formula	space group	case	theory	remark	result
wurtzite GaN	P63mc	Cr on Ga's site, in its lowest form at each charge	DD-r2SCAN	not checked against measurements	defect relaxation volume in charge state +1 at EF = E_VBM -0.5 Å³; relaxation volume for q = +1, EF at the CBM 5.5 Å³; strain derivative of the defect formation energy, dE_f/dε, for biaxial tension in the (001) plane, q = +1, EF at the VBM -27 meV/%; slope of defect formation energy vs. tensile strain, uniaxial stress along [100], charge +1, Fermi level at the valence band edge -9 meV/%
reaction Ti(CH3CH(CH3)O)4(g) + 3 Al(C2H5)3(g) → Al3Ti(s) + 4 CH3C(CH3)O(g) + 9 C2H4(g) + 13/2 H2(g)	-	-	r2SCAN+rVV10//rev-vdW-DF2	this method missed its lab check, putting depositions too far uphill	E_elec(products) − E_elec(reactants) 14.99 eV; free energy of reaction, ΔGr, at 200 °C and a partial pressure of 1 bar for each gas 2.97 eV; free energy of reaction, ΔGr, at 300 °C and a partial pressure of 1 bar for each gas 0.88 eV; free energy of reaction, ΔGr, at 400 °C and a partial pressure of 1 bar for each gas -1.21 eV
α-cristobalite SiO2(101) with a surface NH2 density of 4.9 nm⁻²	-	cell footprint 1.63 nm²	r2SCAN+rVV10	the slab has a lower form; the surface is metastable, as it has a lower form	highest occupied level of the slab relative to vacuum -5.94 eV; conduction-band edge of the slab with respect to the vacuum level -0.50 eV
oxygen interstitial in a-InGaZnO4	-	at a site where it rests at charge 0 as a peroxide ion, with O bonded to Ga at 1.85 Å, In at 2.28 Å, In at 2.29 Å, and O bonded to Zn at 1.96 Å, In at 2.22 Å	HSE	a learned potential made the glass; not checked against measurements, and a related check on crystals missed; the RPA puts such levels lower in energy; one site in one model	(0/2−) transition level below the conduction band 1.01 eV
4H-SiC (P63mc) with Ge on 1.56% of the C sites (7.6×10²⁰ cm⁻³)	-	periodic array of neutral dopants, site beside 4 Si (quasi-cubic), at the undoped r2SCAN lattice, site symmetry 3m, no spin-orbit coupling	HSE06 on r2SCAN geometries	not checked against measurements; another form is close in energy, and other methods may prefer it	doped-to-undoped conduction band velocity ratio at the filling level for one electron per dopant, corrected for supercell band folding 0.97; fraction of spectral weight remaining in the unfolded conduction band at the one-electron-per-dopant filling level 94 %; germanium admixture in the conduction band at the level reached if each dopant gave one electron 1.6 %; projected weight of the undoped conduction band on the atom to be replaced, at the level one electron per dopant would reach 0.7 %
gas-phase reaction Pd(thd)2 → Pd(thd) + thd	-	thd: 2,2,6,6-tetramethyl-3,5-heptanedionato	a collision-limit estimate on PBE0-D3(BJ)	not checked against measurements	log10 of the upper limit to the high-pressure-limit rate constant (s⁻¹) at 200 °C -15.6; log10 of the upper limit to the high-pressure-limit rate constant (s⁻¹) at 300 °C -8.8; log10 of the upper limit to the high-pressure-limit rate constant (s⁻¹) at 400 °C -4.0
clean surface of Al2O3 in the amorphous phase	-	surface Al atom (bonded to 3 O, and to Cl of the adsorbate; 0.2 Å below the adsorbate-free surface's top heavy atom) beside intact adsorbed HfCl4, coverage 0.90 × 10¹⁴ cm⁻²	r2SCAN ΔSCF on r2SCAN+rVV10 geometries	its lab check passed, but had no case like this; one small patch, and a learned potential made the glass; at best metastable, as a reacted form is lower	aluminum 2p3/2 core-electron binding energy shift (ΔCEBE) from the same level in the substrate 0.05 eV; initial-state contribution to the Al 2p3/2 core-level shift relative to the substrate peak -0.06 eV; Al 2p3/2 XPS shift due to final-state effects, measured from the substrate's own peak 0.11 eV
free-standing (011)-oriented film of polar orthorhombic HfO2 (Pmn21, 5 cation layers thick)	-	indexed on a 3.4 × 5.1 × 3.8 Å cell, with 4 H2O taken up on each face per 43 Å² cell, faces named by its polarization as cut	r2SCAN+rVV10	not checked against measurements; the film left that phase as it relaxed, and what it became depends on the search	excess normal force per unit width per face along the 6.81 Å cell edge (positive in tension) 3.98 N/m; half the slab's total excess 2D stress perpendicular to the 6.81 Å lattice vector (tensile positive) -3.20 N/m; magnitude of the shear component of the excess stress per face along the 6.81 Å axis 1.55 N/m
pristine C54 TiSi2(001)	-	surface Ti atom (bonded to 8 Si, and to S of the adsorbate; level with the adsorbate-free surface's top heavy atom) beside intact adsorbed MeSH, coverage 0.64 × 10¹⁴ cm⁻²	r2SCAN ΔSCF on r2SCAN+rVV10 geometries	its lab check passed, but had no case like this; the thin slab distorts; the surface is metastable, as it has a lower form	titanium 2p3/2 core-electron binding energy shift (ΔCEBE) from the same level in the substrate 0.51 eV; initial-state contribution to the Ti 2p3/2 core-level shift relative to the substrate peak 0.84 eV; Ti 2p3/2 XPS shift due to final-state effects, measured from the substrate's own peak -0.33 eV
clean (0001) facet of Ru	-	reaction SiMe3(OMe) → C4H11OSi* + H* (by C-H scission; SiMe3(OMe) = methoxytrimethylsilane), cell footprint 1.01 nm²	r2SCAN+rVV10	this method missed its lab check on barriers	activation energy from the adsorbed state 0.38 eV; transition-state energy referenced to the reactants at infinite separation -0.67 eV
V_O defect in a stack of a-HfO2 sandwiched between Ru(0001) electrodes	-	N = 10.5×10¹³ cm⁻², a-HfO2 site coordinated to 3 Hf, 9.3 Å from the electrode's outermost plane at interface 1	HSE	one site in one model; run without spin	charge state at the electrode Fermi level 2 e; Bader electron transfer from the defect to the electrode 0.77; shortest Hf–Hf interatomic distance across the vacancy 3.32 Å
reaction Mo(N(CH3)2)2(NH3)* → Mo(HN(CH3)2)(N(CH3)2)(NH2)* on Mo/N-terminated β-Mo2N(001)	-	-	RPBE//rev-vdW-DF2	close to its periodic image, so may depend on the cell's size; further bonds break past the saddle	forward barrier Ea,fwd, referenced to the adsorbed reactant 1.30 eV
bare Co(0001)	-	reaction MoO2Br2 → MoO2Br* + Br*, 0.84 nm² cell	r2SCAN+rVV10	this method missed its lab check on barriers; the adsorbed molecule has a nearly broken bond	activation energy from the adsorbed state 0.07 eV
hydrogenated amorphous silicon carbonitride (SiCN:H) with 39% H (modelled as Si36N22C28H54)	-	reaction Si-C + HF → Si-F + H-C of one molecule with one Si-C bond, at one 1.91 Å bond picked as typical, with the attacked Si bonded to 1 N and 3 C, and the leaving C to 4 Si at angles of 99°, 102° and 108° to the bond	r2SCAN+rVV10	this method missed its lab check on reaction energies; the glass is a bond-switching model	ΔrG at 25 °C and gas partial pressures of 1 bar each -0.04 eV; ΔrG at 400 °C and gas partial pressures of 1 bar each 0.55 eV; ΔrG at 900 °C and gas partial pressures of 1 bar each 1.30 eV
m-ZrO2(-111) hydroxylated with 4.5 bridging OH nm⁻²	-	reaction MoOCl4 → MoOCl3* + Cl*, cell footprint 1.33 nm²	r2SCAN+rVV10	this method missed its lab check on barriers; includes a rearrangement of the surface	activation energy from the adsorbed state 0.92 eV
the gas-phase dissociative ionization e⁻ + CoFCl → CoF + Cl⁺ + 2 e⁻	-	-	PBE0-D3(BJ)//ωB97X-D3(BJ)	not checked against measurements; a ground state's spin is unsure	0 K thermochemical limit for the reaction 17.34 eV